First-principles data

TaTiGe₂Si₂ [#22]
functional: PBEsol
Debye temperature ΘD from the average sound velocity: 505.4 K

IrWO₄ [#65]
functional: PBE
Debye temperature ΘD from the average sound velocity: 436.6 K

ordered Ta₀.₅Nb₀.₅C [#5]
functional: PET-OMat-S (machine-learned potential)
Debye temperature ΘD from the average sound velocity: 505.9 K

ScAlN2 [P4/mmm]
functional: vdW-DF2
Debye temperature ΘD from the average sound velocity: 906.4 K

InZrN₂ [#123]
functional: PET-MAD-S 1.6 (machine-learned potential)
Debye temperature ΘD from the average sound velocity: 548.2 K

Ga₂Zn₃GeO₈ [#8]
functional: SevenNet-0 (machine-learned potential)
Debye temperature ΘD from the average sound velocity: 434.9 K

ordered Ba₀.₅Sr₀.₅Hf₀.₅Ti₀.₅O₃ [#25]
functional: r2SCAN+D3(BJ)
Debye temperature ΘD from the average sound velocity: 533.4 K

In₅NP₃As [#44]
functional: PBEsol
Debye temperature ΘD from the average sound velocity: 282.3 K